Computed values

Formula & Case & Theory & Remark & Average relative energy across all O sites, each only locally relaxed, with the most stable configuration found as zero, charge +2 [eV] & σ_E over all O sites (q = +2, each only locally relaxed) [eV] \\
\hline
vacant O site in low-density amorphous InGaZnO₄ (mass density 4.75 g/cm³) & 168-atom sample no. 8 & r2SCAN & a learned potential made the glass; not checked against measurements & 2.03 & 0.75 \\